DFT results

compound; system; functional; remark; oxygen–gallium bond length [Å]; O–Si bond length to the adsorbate [Å]
a-InGaZnO4 with OH coverage of 6.9 nm⁻²; "surface O atom (bonded to Ga, and to Si of the adsorbate; level with the adsorbate-free surface's top heavy atom) beside the adsorbed product of the step O-SiH3* + H2O → O-SiH2(OH)* + H2 (earlier: SiH3(NiPr2) binds at O-H and loses NiPr2 as HNiPr2), coverage 0.86 per nm²"; r²SCAN+rVV10; "one small patch, and a learned potential made the glass; the surface is metastable, as it has a lower form; the product may have lower forms"; 1.79; 1.62